Simulation summary

* Cl₆GeKLi in F4̄3m, cubic: r2SCAN (remark: doubtful) hole mass (harmonic mean over directions) 1.352 m_e
* CaO₆S₂ in R3, rhombohedral: SCAN+rVV10 (remark: doubtful) hole mass (harmonic mean over directions) 1.985 m_e
* NaTaN2 in I-42d: PBEsol (remark: doubtful) hole mass (harmonic mean over directions) 1.334 m_e
* BiSbTe₃ in Pmn2₁, orthorhombic: LDA hole mass (harmonic mean over directions) 0.385 m_e; vs experimental value: BiSbTe3 (R-3m): hole mass = 0.14 m_e (single crystal, cyclotron mass, p-type metallic sample, Shubnikov-de Haas oscillations)
* BrCd₂ClF₄Na₂ in I4mm, tetragonal: PBEsol (remark: doubtful) hole mass (harmonic mean over directions) 2.130 m_e
* CdHg₂Te₆Zn₃ in P3m1, trigonal: r2SCAN hole mass (harmonic mean over directions) 0.139 m_e
* Au₂Br₂Cl₂Hg in C2, monoclinic: LDA hole mass (harmonic mean over directions) 1.503 m_e
* GaIrLiTa in F4̄3m, cubic: r2SCAN hole mass (harmonic mean over directions) 0.317 m_e
* Ag₂BGaSe₄ in I4̄, tetragonal: PBEsol+D3 (remark: doubtful) hole mass (harmonic mean over directions) 0.644 m_e
* CdHgTe₄Zn₂ in P4̄m2, tetragonal: PBEsol+D3 hole mass (harmonic mean over directions) 0.146 m_e, shear modulus (Hill average) 11.65 GPa, Young's modulus (Hill average) 32.78 GPa, elastic constant C11 85.30 GPa, elastic constant C12 38.22 GPa
* As₃Ga₂Na₆P in Cm, monoclinic: LDA (remark: doubtful: it relaxed to a cell whose proportions differ from the given one's by over 8%) hole mass (harmonic mean over directions) 0.244 m_e
* CdPb₂S₂Se in P3̄m1, trigonal: LDA hole mass (harmonic mean over directions) 0.504 m_e
* InS₆Sc₃ in R3, rhombohedral: PBEsol hole mass (harmonic mean over directions) 0.468 m_e, shear modulus (Hill average) 30.82 GPa, Young's modulus (Hill average) 82.49 GPa, elastic constant C11 125.0 GPa, elastic constant C12 68.00 GPa
* As₄CsH₄Rb₃ in P1, triclinic: PBEsol (remark: doubtful: it relaxed to a cell whose proportions differ from the given one's by over 8%) hole mass (harmonic mean over directions) 0.429 m_e, shear modulus (Hill average) 7.06 GPa, Young's modulus (Hill average) 17.85 GPa, highest zone-centre vibration of the computed cell 1937 cm⁻¹, energy of mixing from CsAsH and RbAsH in the C2/m structure 3.216 meV/atom, Poisson's ratio (Hill average) 0.264
* Cd₄MgS₆Zn in P3m1, trigonal: GLLB-SC hole mass (harmonic mean over directions) 0.544 m_e
* Au₂CdGeS₂Se₂ in P1, triclinic: HLE17 hole mass (harmonic mean over directions) 0.831 m_e
* Br₅ClCs₂V₂ in Amm2, orthorhombic: LDA (remark: not the ground state; doubtful: the gap is so narrow that the bands may be inverted) hole mass (harmonic mean over directions) 2.644 m_e
* NbO₈Si₂Y in I4̄, tetragonal: r2SCAN hole mass (harmonic mean over directions) 1.589 m_e
* BiCaS₃ in C2/m, monoclinic: LDA hole mass (harmonic mean over directions) 0.386 m_e
* As₃BGa₄Sb₂ in Cm, monoclinic: PBEsol (remark: doubtful: the gap is so narrow that the bands may be inverted) hole mass (harmonic mean over directions) 0.069 m_e
* BaCrO₆SrTa in F4̄3m, cubic: TM (remark: not the ground state; doubtful) hole mass (harmonic mean over directions) 2.745 m_e
* CsZnInBr5Cl in P1: PBEsol (remark: doubtful) hole mass (harmonic mean over directions) 1.826 m_e
* ClKLi₂Se in I4mm, tetragonal: LDA hole mass (harmonic mean over directions) 1.249 m_e
* Po₃S₂Se₄ in P1, triclinic: rVV10 hole mass (harmonic mean over directions) 0.259 m_e, shear modulus (Hill average) 17.54 GPa, Young's modulus (Hill average) 44.70 GPa, highest zone-centre vibration of the computed cell 247.8 cm⁻¹, energy of mixing from PoSe2 and PoS2 in the C2/m structure 6.826 meV/atom, Poisson's ratio (Hill average) 0.275
* ordered MgS₀.₂Te₀.₈ in I4̄m2, tetragonal: r2SCAN hole mass (harmonic mean over directions) 0.535 m_e
* ordered Li₀.₅Na₀.₅Cl in I4̄2d, tetragonal: r2SCAN hole mass (harmonic mean over directions) 1.825 m_e
* AlO₄V in Cmcm, orthorhombic: PBEsol hole mass (harmonic mean over directions) 1.876 m_e, shear modulus (Hill average) 70.25 GPa, Young's modulus (Hill average) 174.7 GPa, highest zone-centre vibration of the computed cell 973.3 cm⁻¹, Poisson's ratio (Hill average) 0.243, longitudinal speed of sound in a polycrystal 7.545 km/s
* KRbLaYTe3S in Pm: HSE06 hole mass (harmonic mean over directions) 0.465 m_e, shear modulus (Hill average) 16.81 GPa, Young's modulus (Hill average) 42.17 GPa, highest zone-centre vibration of the computed cell 209.7 cm⁻¹, energy of mixing from KRbLaYTe4 and KRbLaYS4 in the P2/m structure 11.85 meV/atom, Poisson's ratio (Hill average) 0.254
* GeNaP in R3m, rhombohedral: vdW-DF hole mass (harmonic mean over directions) 0.376 m_e, shear modulus (Hill average) 23.55 GPa, Young's modulus (Hill average) 57.61 GPa, elastic constant C11 84.81 GPa, elastic constant C12 13.14 GPa
* CdPb₃SSe₂Te in Cm, monoclinic: LAK (remark: doubtful) hole mass (harmonic mean over directions) 0.636 m_e
* AsGe₂P₂SbZn₂ in P1, triclinic: mTASK hole mass (harmonic mean over directions) 0.172 m_e
* Ag₂KNaTe₂ in P3̄m1, trigonal: PBEsol hole mass (harmonic mean over directions) 0.115 m_e, shear modulus (Hill average) 14.81 GPa, Young's modulus (Hill average) 37.61 GPa, elastic constant C11 83.49 GPa, elastic constant C12 36.93 GPa